| formula | symmetry | case | method | remark | me* [mₑ] |
|---|---|---|---|---|---|
| P1 S4 Sc1 | P-1 | atomically thin sheet, 2-layer-thick film | LDA | doubtful: the result may have an error that comes from the set-up or the analysis | 1.13 |
| ordered Rb1.5KLi0.5Bi | R-3m | - | HSE06 | - | 0.11 |
| Cl3 I1 Pd1 Rb2 | Amm2 | - | PBEsol | - | 0.83 |
| InAl2NP2 | Imm2 | - | HSE06 | - | 0.19 |
| ordered AgAl0.25Ga0.75Se2 | P1 | - | PBEsol | - | 0.07 |
| YScIn4N6 | C2/m | - | r²SCAN | - | 0.13 |
| Mg6 S4 Se1 Te1 | P1 | - | mBJ | - | 0.32 |
| ordered Na0.5Li0.5In0.5Ga0.5S2 | I-4 | - | HSEsol | - | 0.30 |